Simulation summary

initially bare Si(100), with buckled dimers (p(2×2)), then modified (added Br: 5.1 per nm²), recoil ejection of SiBr from the surface, kick along the outward normal to the group SiBr as a whole, which has 3 Si-Si bonds to the surface and whose Si lies 2.10 Å below the highest atom, 1.18 nm² cell at 0 K, one trajectory after a recoil of 17.2 eV
functional: r2SCAN molecular dynamics
perpendicular kinetic energy E⊥ of SiBr at 9.43 fs: 16.24 eV
perpendicular kinetic energy E⊥ of SiBr at 19.32 fs: 14.13 eV
perpendicular kinetic energy E⊥ of SiBr at 29.53 fs: 11.96 eV
perpendicular kinetic energy E⊥ of SiBr at 40.14 fs: 10.87 eV
perpendicular kinetic energy E⊥ of SiBr at 53.14 fs: 9.93 eV
perpendicular kinetic energy E⊥ of SiBr at 64.96 fs: 9.22 eV